Crystal, Space group, System, Theory, Remark, Calculated band gap E_g [eV]
GdAlH6, "R-3m, #166", -, hybrid DFT (HSE06), -, 2.73
Mo4AlGeC2, "P-6m2, #187", -, hybrid DFT (HSE06), -, 0.00
TaNb2Mo8, "C2/m, #12", -, hybrid DFT (HSE06), -, 0.00
MgHg3S4, "R3m, #160", +3% isotropic strain within the (11-20) plane, DFT (r2SCAN), -, 0.18
BiVCl6, "R-3, #148", under uniaxial strain of +2% in the [0001] direction, hybrid DFT (HSE06), doubtful, 2.55
C12H30I4N2, C2/m, at 3 GPa, HISS+SOC, -, 2.95
Ru2Ga2Ge, P-3m1, on the lattice of Co2Ga2Ge, AM05, -, 0.00
Li2RaPbSe4, I-42m, -, sX-LDA, -, 1.30
Hf2ZrCo, "Cmc21, #36", under uniaxial strain of -1.6% in the [100] direction, hybrid DFT (HSE06), -, 0.00
Si2PN3, P21, -, DD-RSH-CAM, -, 3.27
AlAsSe, "P21/m, #11", -, M11-L, -, 1.38
C2S, "P21/m, #11", -, hybrid DFT (HSE06), -, 6.37